Computed values

1. amorphous In-Ga-Zn oxide (In:Ga:Zn = 5:1:3), O atom (bonded to 3 In and 1 Ga; to 2 In and 1 Ga without the defect; 2.98 Å from the defect) at an O vacancy (charge 0; the missing O was bonded to 3 In and 1 Ga; nearest metals In at 2.0 Å, In at 2.1 Å, In at 2.3 Å, Ga at 2.6 Å and In at 3.5 Å): HSE06 on r²SCAN geometries (remark: such values missed their lab check; a learned potential made the glass; it may ionize in a larger cell) ¹⁷O NMR quadrupolar coupling parameter C_Q -3.15 MHz
2. the gas-phase dissociative ionization e⁻ + SiMe2(NH2) → SiMe2 + NH2⁺ + 2 e⁻: PBE0-D3(BJ)//ωB97X-D3(BJ) (remark: not checked against measurements) thermodynamic threshold energy at 0 K 14.63 eV
3. gas-phase reaction Al(acac)I2 → Al(CH3)I2 + CH3C(O)CHCO, acac: acetylacetonate: transition-state theory on ωB97M(2)//PBE0-D3(BJ) with Lindemann falloff (remark: the same calculation in ωB97M-V missed its lab check on main-group rates; the saddle lies below the separated products; a bond opens before this saddle, over an unknown barrier) log10 of the upper limit to the rate constant in s⁻¹ at 300 °C in 100 Pa of N₂ -12.4
4. c-boron monoarsenide, B-site C (C(B)), neutral, 1 unpaired electron, 1e20 defects/cm³: r²SCAN + T-matrix and Boltzmann transport (remark: this method missed its lab check; leaves out scattering by the defect's spin or reorientation; rough, as its electronic state depends on the k-points; sensitive to a small gap between the defect's levels) average defect scattering rate of 1.5 THz phonons from mass contrast alone 5.7e-05 ns⁻¹, average defect scattering rate of 2 THz phonons from mass contrast alone 0.00019 ns⁻¹, average defect scattering rate of 3 THz phonons from mass contrast alone 0.0011 ns⁻¹, average defect scattering rate of 4 THz phonons from mass contrast alone 0.0049 ns⁻¹, average defect scattering rate of 6 THz phonons from mass contrast alone 0.015 ns⁻¹, average defect scattering rate of 8 THz phonons from mass contrast alone 0.0032 ns⁻¹
5. sapphire (aluminium oxide), pair made of Al-site Si and an Al vacancy (Si(Al)–V(Al)), charge -1, spin 1/2, about C1 symmetry, nucleus: O with 3 Al at 1.77 to 1.84 Å, 2.7 Å from the atom with the most spin: DD-PBE0 on HSE06 geometries isotropic hyperfine interaction with the oxygen-17 nucleus -4.78 MHz, ¹⁷O anisotropic HFCC A_aniso (A∥ = A_iso + 2A_aniso) -3.99 MHz, electric quadrupole interaction constant eQV_zz/h of O-17 3.97 MHz, Voronoi spin population of the atom 0.020 electrons
6. adsorbate-free Ru(0001), O atom (bonded to H and S) of intact adsorbed MeSO3H, coverage 0.99 per nm²: RPBE ΔSCF on r²SCAN+rVV10 geometries (remark: its lab check passed, but had no case like this; at best metastable, as a reacted form is lower) O 1s core-electron binding energy (CEBE) from E_F on a scale anchored to one measured line 533.48 eV
7. InGaZnO₄ in the amorphous state, In atom (bonded to 5 O at 2.06 to 2.22 Å), defect-free, quenched sample 5: r²SCAN (remark: such values missed their lab check, which had only other elements; a learned potential made the glass; the sign means little, as η is near 1) ¹¹⁵In NMR quadrupolar coupling parameter C_Q -215 MHz, quadrupolar asymmetry parameter η_Q 0.98
8. N_O in amorphous In-Ga-Zn-O (In:Ga:Zn = 10:1:1), at an O site originally bonded to In at 2.15 Å, In at 2.15 Å, In at 2.21 Å, In at 2.21 Å: HSE06 (relaxed in HSE06) (remark: a learned potential made the glass; not checked against measurements, and a related check on crystals missed; one site in one model) energy change on filling the oxygen vacancy from ½N₂ (charge 0 before and -1 after, Fermi level at the conduction band edge, negative if favourable) 0.14 eV, energy change on filling the oxygen vacancy from ½N₂ (charge +2 before and -1 after, Fermi level at the conduction band edge, negative if favourable) -0.22 eV